DFT results

Calculations on an In atom (bonded to 6 O; 3.33 Å from the defect) at an O vacancy holding one H (charge +1; as H on metal; the missing O was bonded to 2 In and 1 Ga; nearest metals Ga at 1.9 Å, In at 2.1 Å, In at 2.7 Å, In at 3.5 Å and In at 3.6 Å) in InGaZnO₄ in the amorphous phase with r²SCAN (remark: such values missed their lab check, which had only other elements; a learned potential made the glass) yield a nuclear quadrupole interaction constant C_Q(¹¹⁵In) of 143 MHz and an EFG asymmetry parameter η of 0.31.